PBE predicts that tungsten rhenium boride (WReB) (space group P-62m) (no spin) has a B0 of 347 GPa. r²SCAN predicts that Y₃ZrRh₄ intermetallic (space group P4/mmm) has a density ρ of 8.22 g/cm^3, an E_compound − E_competing phases of 9 meV atom⁻¹ and a D(EF) of 0.58 per eV per atom. r2SCAN+rVV10 predicts that NaLaTc2O6 (space group Pmc21) has a formation energy per atom of -2.35 eV atom⁻¹. PBE gives gamma′-Fe4N (space group Pm-3m) a calculated bandgap energy of 0.00 eV.